DFT results

Task: estimate the r²SCAN result for IrRuTi4Si4 (space group C2/m, monoclinic).
Answer: average distance from Ir to its 4 nearest neighbors 2.355 Å and average distance from Ru to its 4 nearest neighbors 2.336 Å